Calculated properties

With r2SCAN+rVV10, we obtain for a-Si0.53Mg0.39B0.08O1.01N0.373 (remark: a learned potential made the glass) a harmonic heat capacity at 100 K of 0.254 J g⁻¹ K⁻¹, a harmonic heat capacity at 150 K of 0.427 J g⁻¹ K⁻¹, a harmonic heat capacity at 200 K of 0.573 J g⁻¹ K⁻¹, a harmonic heat capacity at 250 K of 0.693 J g⁻¹ K⁻¹, a harmonic heat capacity at 300 K of 0.791 J g⁻¹ K⁻¹ and a harmonic heat capacity at 400 K of 0.933 J g⁻¹ K⁻¹.

Calculations on amorphous Ge28Sb19Se27Te26 with r2SCAN+rVV10 (remark: a learned potential made the glass) yield a harmonic heat capacity at 500 K of 0.251 J g⁻¹ K⁻¹ and a harmonic heat capacity at 600 K of 0.252 J g⁻¹ K⁻¹.

With r²SCAN, we obtain for amorphous Zr70B30 alloy (remark: a learned potential made the glass) a harmonic heat capacity at 500 K of 0.350 J g⁻¹ K⁻¹ and a harmonic heat capacity at 600 K of 0.356 J g⁻¹ K⁻¹.

Calculations on a-Si51C21N15H13 (2.253 g/cm3) with r2SCAN+rVV10 (remark: a learned potential made the glass) yield a harmonic heat capacity at 100 K of 0.209 J g⁻¹ K⁻¹, a harmonic heat capacity at 150 K of 0.380 J g⁻¹ K⁻¹, a harmonic heat capacity at 200 K of 0.534 J g⁻¹ K⁻¹, a harmonic heat capacity at 250 K of 0.666 J g⁻¹ K⁻¹, a harmonic heat capacity at 300 K of 0.772 J g⁻¹ K⁻¹ and a harmonic heat capacity at 400 K of 0.926 J g⁻¹ K⁻¹.

With r2SCAN+rVV10, we obtain for a-Ge50Te30Se20 (remark: a learned potential made the glass) a harmonic heat capacity at 100 K of 0.208 J g⁻¹ K⁻¹, a harmonic heat capacity at 150 K of 0.240 J g⁻¹ K⁻¹, a harmonic heat capacity at 200 K of 0.254 J g⁻¹ K⁻¹, a harmonic heat capacity at 250 K of 0.261 J g⁻¹ K⁻¹, a harmonic heat capacity at 300 K of 0.266 J g⁻¹ K⁻¹ and a harmonic heat capacity at 400 K of 0.270 J g⁻¹ K⁻¹.

With r2SCAN+rVV10, we obtain for a-As12Te50S38 (remark: a learned potential made the glass) a harmonic heat capacity at 100 K of 0.207 J g⁻¹ K⁻¹, a harmonic heat capacity at 150 K of 0.242 J g⁻¹ K⁻¹, a harmonic heat capacity at 200 K of 0.260 J g⁻¹ K⁻¹, a harmonic heat capacity at 250 K of 0.270 J g⁻¹ K⁻¹, a harmonic heat capacity at 300 K of 0.277 J g⁻¹ K⁻¹ and a harmonic heat capacity at 400 K of 0.284 J g⁻¹ K⁻¹.

Calculations on amorphous 28.3Al2O3-55.3GeO2-13.2SiO2-3.3Ga2O3 (mol%) with r2SCAN+rVV10 (remark: a learned potential made the glass) yield a harmonic heat capacity at 500 K of 0.755 J g⁻¹ K⁻¹ and a harmonic heat capacity at 600 K of 0.792 J g⁻¹ K⁻¹.

Calculations on amorphous 69.3SnO2-30.7In2O3 (mol%) with r2SCAN+rVV10 (remark: a learned potential made the glass) yield a harmonic heat capacity at 500 K of 0.428 J g⁻¹ K⁻¹ and a harmonic heat capacity at 600 K of 0.441 J g⁻¹ K⁻¹.